First-principles data

Q: What does hybrid DFT (HSE06) give for CsHIRb3Te in Imm2 (strained +1.5% in shear between [100] and [010])?
A: The calculated bandgap energy is 2.8 eV.

Q: What does DFT (r2SCAN) give for PtAgCu2 in P4mm (on the lattice of NiAgCu2)?
A: The calculated bandgap energy is 0.0 eV.

Task: estimate the hybrid DFT (HSE06) result for MgNi in R-3m.
Answer: calculated bandgap energy 0.0 eV

Task: estimate the hybrid DFT (HSE06) result for MoSe2Te6W3 in P3m1.
Answer: calculated bandgap energy 0.6 eV

Q: What does hybrid DFT (HSE06) give for MgSe2Zn in I-42d?
A: The calculated bandgap energy is 3.0 eV.

Task: estimate the r2SCAN0 result for Mg5O6Zn in P4/mmm (under 1.5 GPa).
Answer: calculated bandgap energy 6.0 eV

Q: What does hybrid DFT (HSE06) give for In2GaSbAs2 in Imm2?
A: The calculated bandgap energy is 0.4 eV.

Task: estimate the BEEF-vdW result for full-Heusler Fe2GeTi in Fm-3m (using the TiFe2Si cell parameters).
Answer: calculated bandgap energy 0.2 eV

Task: estimate the hybrid DFT (HSE06) result for K2NiF4-type Rb2MgF4 in I4/mmm.
Answer: calculated bandgap energy 8.5 eV

Task: estimate the r2SCAN+D3(BJ) result for ZnN2F2 in C2/m (at 0.5 GPa).
Answer: calculated bandgap energy 5.6 eV

Task: estimate the SOGGA11 result for layered LiMoO2 in R-3m.
Answer: calculated bandgap energy 0.0 eV

Task: estimate the hybrid DFT (HSE06) result for Cd2MgS3 in P3m1 (-1% equibiaxial strain in (0001)).
Answer: calculated bandgap energy 2.5 eV